Calculated properties

Formula	Theory	Remark	Eth (thermochemical, 0 K) [eV]
gas-phase DEA reaction YCl2(NCO) + e⁻ → YCl(NCO)⁻ + Cl	r2SCAN-D4//ωB97X-D3(BJ)	not checked against measurements	4.07